1. amorphous In-Ga-O with In:Ga = 1:5, Ga atom (bonded to 4 O; 2.89 Å from the defect) at an O vacancy holding two H (charge 0; as two H on metals; the missing O was bonded to 3 Ga; nearest metals Ga at 2.0 Å, Ga at 2.1 Å, Ga at 2.5 Å, Ga at 3.4 Å and In at 3.5 Å): LAK on r2SCAN geometries (remark: such values missed their lab check; a learned potential made the glass) gallium-71 quadrupolar coupling C_Q -13.5 MHz
2. In-Ga-Zn oxide (amorphous, 2:3:1 metal atomic ratio), Ga atom (bonded to 4 O at 1.82 to 1.85 Å), defect-free, quenched sample 5: LAK on r2SCAN geometries (remark: such values missed their lab check; a learned potential made the glass) gallium-71 quadrupolar coupling C_Q 10.8 MHz
3. In-Ga-Zn oxide (amorphous, 1:4:1 metal atomic ratio), Ga atom (bonded to 4 O; 3.43 Å from the defect) at interstitial H (charge -1; as H on metal; nearest metals Ga at 1.6 Å, Ga at 2.1 Å, In at 3.1 Å, Ga at 3.3 Å and Ga at 3.4 Å): LAK on r2SCAN geometries (remark: such values missed their lab check; a learned potential made the glass; usually not the lowest form at this charge; includes a lasting rearrangement of the glass) gallium-71 quadrupolar coupling C_Q 12.8 MHz
4. amorphous Ga-Zn-O with Ga:Zn = 2:1, Ga atom (bonded to 4 O at 1.80 to 1.92 Å), defect-free, quenched sample 6: r2SCAN with semicore states (remark: such values missed their lab check; a learned potential made the glass) gallium-71 quadrupolar coupling C_Q -25.3 MHz
5. amorphous Ga2O3, Ga atom (bonded to 4 O; to 5 O without the defect; 2.46 Å from the defect) at interstitial H (charge +1; as a hydroxyl; nearest metals Ga at 2.4 Å, Ga at 2.5 Å, Ga at 2.7 Å, Ga at 3.0 Å and Ga at 3.5 Å): LAK on r2SCAN geometries (remark: such values missed their lab check; a learned potential made the glass; includes a lasting rearrangement of the glass) gallium-71 quadrupolar coupling C_Q 23.9 MHz
6. amorphous Ga-Zn-O with Ga:Zn = 5:1, Ga atom (bonded to 4 O; 2.40 Å from the defect) at interstitial H (charge +1; as a hydroxyl; nearest metals Ga at 2.4 Å, Zn at 2.5 Å, Ga at 3.0 Å, Ga at 3.1 Å and Ga at 3.2 Å): r2SCAN meta-GGA (remark: such values missed their lab check; a learned potential made the glass) gallium-71 quadrupolar coupling C_Q 12.4 MHz, EFG tensor asymmetry 0.62
7. amorphous In-Ga oxide (In:Ga = 1:2), Ga atom (bonded to 4 O; 3.13 Å from the defect) at an O vacancy (charge +2; the missing O was bonded to 2 In and 1 Ga; nearest metals In at 1.6 Å, Ga at 2.6 Å, In at 2.6 Å, Ga at 3.1 Å and Ga at 3.6 Å): HSE06 on r2SCAN geometries (remark: such values missed their lab check; a learned potential made the glass; includes a lasting rearrangement of the glass) gallium-71 quadrupolar coupling C_Q 25.8 MHz
8. In-Ga-Zn oxide (amorphous, 3:2:1 metal atomic ratio), Ga atom (bonded to 4 O; 2.33 Å from the defect) at interstitial H (charge +1; as a hydroxyl; nearest metals Ga at 2.3 Å, Zn at 2.5 Å, Ga at 2.7 Å, In at 2.7 Å and Ga at 3.0 Å): r2SCAN meta-GGA (remark: such values missed their lab check; a learned potential made the glass) gallium-71 quadrupolar coupling C_Q -16.2 MHz, EFG tensor asymmetry 0.77